{"compound": "InBPAs", "space_group": "P3m1", "system": "neutral V_In defect, 36-atom supercell, referenced to the pure elements", "method": "revTPSS", "remark": "doubtful: it includes the strain energy of another functional's geometry", "formation energy E_f [eV]": 0.07}
{"compound": "ordered Mg₀.₂₅Zn₀.₇₅O", "space_group": "Pm-3m", "system": "neutral Mg_Zn defect, periodic cell with 32 atoms", "method": "PBE", "mean radial displacement of the defect's first coordination shell (positive outward) [Å]": -0.024, "displacement d_max of the most displaced host atom [Å]": 0.026}
{"compound": "Zn6Se3TeS2", "space_group": "P2", "method": "HSEsol", "calculated electronic band gap [eV]": 1.45}
{"compound": "HfSnSi₂O₈", "space_group": "Cmm2", "system": "neutral Hᵢ defect, 24-atom supercell, referenced to the pure elements", "method": "MACE-MPA-0 (machine-learned potential)", "formation energy E_f [eV]": 0.00}